orthorhombic Al4Ni2Ru3Nb (#38) by OFR2 => near-Fermi-level density of states (DOS, window half-width ≈ 0.4 eV) 0.475 states/eV per atom
cubic InTi3 (#223), In-site Mg, 1 in 8 by HSE06 => near-Fermi-level density of states (DOS, window half-width ≈ 0.4 eV) 0.959 states/eV per atom
tetragonal ordered Ba0.5Sr0.5GaAl (#99), neutral Ga vacancy (site 2 of 2), 24-atom cell by rMS-RPBEl => near-Fermi-level density of states (DOS, window half-width ≈ 0.4 eV) 0.447 states/eV per atom
tetragonal Ga2Cu2NiPdZr2 (#115), neutral Ni antisite on the Ga site, 32-atom cell by r2SCAN => near-Fermi-level density of states (DOS, window half-width ≈ 0.4 eV) 0.456 states/eV per atom
cubic MnMoNbTa (#216), neutral Mn antisite on the Mo site, 32-atom cell by PBEsol => near-Fermi-level density of states (DOS, window half-width ≈ 0.4 eV) 0.672 states/eV per atom
rhombohedral Ni4SrO8 (#166), Ni-site Mg (site 1 of 2), 6.25% Mg by PBEsol => near-Fermi-level density of states (DOS, window half-width ≈ 0.4 eV) 0.583 states/eV per atom, spin polarization around the Fermi energy 41.18 %, total magnetization of the cell 5.823 μB, maximum atom-resolved spin moment 0.862 μB
Pd7Au2 (P-31m) by r2SCAN => near-Fermi-level density of states (DOS, window half-width ≈ 0.4 eV) 1.368 states/eV per atom
tetragonal InNi6Sb (#123), neutral Sb antisite on the Ni site (next to 8 Ni and 4 Sb), 32-atom cell by HISS (remark: doubtful: the average over energy may be far from the value at the Fermi level itself, and can even change the other way) => near-Fermi-level density of states (DOS, window half-width ≈ 0.4 eV) 0.343 states/eV per atom
monoclinic IrBaO3 (#15) by optPBE-vdW => near-Fermi-level density of states (DOS, window half-width ≈ 0.4 eV) 0.608 states/eV per atom
hexagonal Ga5Mn6 (#194) by r2SCAN+rVV10 => near-Fermi-level density of states (DOS, window half-width ≈ 0.4 eV) 0.587 states/eV per atom, spin polarization around the Fermi energy -43.22 %, maximum atom-resolved spin moment 3.635 μB
trigonal Al4CuCo (#156), neutral Cu antisite on the Al site (next to 6 Al, 3 Co and 3 Cu), 24-atom cell by r2SCAN => near-Fermi-level density of states (DOS, window half-width ≈ 0.4 eV) 0.407 states/eV per atom, spin polarization around the Fermi energy -18.90 %, maximum atom-resolved spin moment 1.195 μB
tetragonal La6CaTe8 (#139), neutral Ca self-interstitial, 30-atom cell by HSE06 => near-Fermi-level density of states (DOS, window half-width ≈ 0.4 eV) 0.418 states/eV per atom
orthorhombic Au5Re (#38) by r2SCAN => near-Fermi-level density of states (DOS, window half-width ≈ 0.4 eV) 0.499 states/eV per atom, spin polarization around the Fermi energy 18.15 %, maximum atom-resolved spin moment 1.987 μB
Ti3Ga (Pm-3n) by LDA => near-Fermi-level density of states (DOS, window half-width ≈ 0.4 eV) 1.345 states/eV per atom
fluorite-type NiSi2, Ni-site Zr, 1 in 8 by r2SCAN => near-Fermi-level density of states (DOS, window half-width ≈ 0.4 eV) 0.354 states/eV per atom
Hf3C2Sn (P63/mmc) by HISS => near-Fermi-level density of states (DOS, window half-width ≈ 0.4 eV) 0.209 states/eV per atom
Zr2PdGa (P4/mmm), Al substituting for Ga, 12.5% Al by r2SCAN-L => near-Fermi-level density of states (DOS, window half-width ≈ 0.4 eV) 0.781 states/eV per atom
rhombohedral Te3As4 (#166), neutral As vacancy (6-fold site), 49-atom cell by HSE06+D3(BJ) (remark: doubtful) => near-Fermi-level density of states (DOS, window half-width ≈ 0.4 eV) 0.237 states/eV per atom
NiAs-type SnCu (P63/mmc) by BEEF-vdW => near-Fermi-level density of states (DOS, window half-width ≈ 0.4 eV) 0.356 states/eV per atom
tetragonal PdCu2GeSe4 (#121), Se-site Sb, 1 in 16 by mBEEF => near-Fermi-level density of states (DOS, window half-width ≈ 0.4 eV) 0.498 states/eV per atom
L12 Pd3Ti by LDA => near-Fermi-level density of states (DOS, window half-width ≈ 0.4 eV) 0.843 states/eV per atom
monoclinic In3AgAu6 (#11), neutral Au antisite on the In site (next to 1 Ag and 8 Au), 40-atom cell by HSE06 => near-Fermi-level density of states (DOS, window half-width ≈ 0.4 eV) 0.268 states/eV per atom
AlB2-type NbB2, Nb-site Y, 1 in 8 by PBEsol => near-Fermi-level density of states (DOS, window half-width ≈ 0.4 eV) 0.312 states/eV per atom
La6GeP2Te3 (P-1), neutral Te-on-P antisite, 36-atom cell by N12 (remark: doubtful: the average over energy may be far from the value at the Fermi level itself, and can even change the other way) => near-Fermi-level density of states (DOS, window half-width ≈ 0.4 eV) 0.581 states/eV per atom